DFT results

Compound  Space group  System  Theory  Remark  Result  experiment
GeC  Cm  +1.2% uniaxial strain along [010]  PBEsol  -  longest Ge–neighbour distance in the first coordination sphere 2.551 Å; average Poisson strain -0.174 %  -
NiIn$_3$  Pm$\bar{3}$m, no. 221  -  PBEsol  -  formation energy per atom 0.2 eV per atom  -
Pb5CdTe6  C2/m  +1% uniaxial strain along [100]  GFN1-xTB (tight binding)  -  strain energy 0.471 meV per atom; stress along the uniaxial loading direction (positive for tension) 0.438 GPa  -
Pb2GeSi5  Cmm2  +1.6% uniaxial strain along [001], other dimensions held  PBEsol  doubtful  average DOS within approximately ±0.2 eV of the Fermi level 0.081 states/eV per atom  -
germanium(IV) oxide  C222$_1$, no. 20  -  PBE  -  formation energy per atom -1.6 eV per atom  GeO2 (quartz form, P3121): formation enthalpy = -540.1 kJ/mol (298 K)
In$_2$AlAs$_3$  P3m1, no. 156  lattice parameters set to In$_2$AlSb$_3$ values  B3LYP  doubtful: the k-mesh, or the interpolation on it, may be too coarse  calculated E$_g$ (direct) 0.661 eV  -
VZn2Al  P4/mmm  -3% biaxial strain in the (100) plane  PBEsol  -  average volume per atom 13 Å³/atom  -
NbWCN  Fdd2  -  r2SCAN+SOC  doubtful: it includes the strain energy of another functional's geometry  relative energy vs. Cm ordering 0.077 meV per atom  -